Calculated properties

We ran HSEsol on monoclinic VHfS4 (P2/m) and found that its net magnetic moment μ is 0.17 μ_B/atom.

We ran DFT (PBEsol) on rhombohedral CuSbS2 (copper antimony disulfide) (R3m) and found that its ΔHf is -0.05 eV/atom. Experimentally, CuSbS2 (Pnma) has a formation enthalpy of -0.308 eV/atom (298 K, EMF).